Calculated properties

formula  symmetry  case  theory  remark  result
TiMo  Cmmm  -  optB88-vdW  -  E_form -0.11 eV atom⁻¹
ZrPd5  F-43m, no. 216  -  DFT (PBEsol)  -  crystal density 10.87 g/cm3; mean NN distance 2.706 Å; unit-cell edge length a 7.249 Å; avg. 1NN shell distance (Pd site) 2.753 Å
GdGaAl2O6  R3, no. 146  -  DFT (PBE)  doubtful  directionally averaged hole effective mass (harmonic mean) 2.610 m0
Sr2TiSnO6  I4/m, no. 87  +0.75% strain applied along the [001] axis  rigid-ion Morse (force field)  doubtful  E(ε) − E(0) 0.439 meV atom⁻¹; applied uniaxial stress (σ > 0 for tension) 1.411 GPa